Calculated properties

We ran TDDFT on the F centre (PBE0, in an embedded cluster) on Cs2CaF4 (space group I4/mmm) and found that its average TD-DFT excitation energy of the F-center absorption band is 2.75 eV, its TD-DFT energy of the lowest component of the F-centre absorption band is 2.569 eV and its F-center band splitting (TDDFT) is 0.55 eV.
We ran TDDFT on the F centre (PBE0, in an embedded cluster) on sodium chloride (space group #194) and found that its average TD-DFT excitation energy of the F-center absorption band is 2.68 eV, its TD-DFT energy of the lowest component of the F-centre absorption band is 2.53 eV and its F-center band splitting (TDDFT) is 0.44 eV.
When Rb$_{2}$CaF$_{4}$ (space group #139) is calculated with TDDFT on the F centre (PBE0, in an embedded cluster), the average TD-DFT excitation energy of the F-center absorption band is 3.04 eV, the TD-DFT energy of the lowest component of the F-centre absorption band is 2.77 eV and the F-center band splitting (TDDFT) is 0.80 eV.
When wurtzite lithium chloride is calculated with TDDFT on the F centre (PBE0, in an embedded cluster), the average TD-DFT excitation energy of the F-center absorption band is 3.24 eV, the TD-DFT energy of the lowest component of the F-centre absorption band is 3.22 eV and the F-center band splitting (TDDFT) is 0.06 eV.
We ran TDDFT on the F centre (PBE0, in an embedded cluster) on sodalite-type Ca$_{4}$Al$_{6}$O$_{12}$Te and found that its average TD-DFT excitation energy of the F-center absorption band is 2.42 eV, its TD-DFT energy of the lowest component of the F-centre absorption band is 2.417 eV and its F-center band splitting (TDDFT) is 0.00 eV.